Simulation summary

1. Ca(NH2OH)(OH)(H2O)6⁺ (aq), dodecahedral, singlet, ligand bound by 1 amine N, protonated at O on N; ligand, in any protonation state: hydroxylamine: B3LYP-D4/C-PCM with no outer waters d(Ca–N_amine) 2.650 Å, Ca–O distance to the hydroxido ligand 2.330 Å, shortest Ca–O(aqua) bond length 2.462 Å, length of the longest calcium–water bond 2.582 Å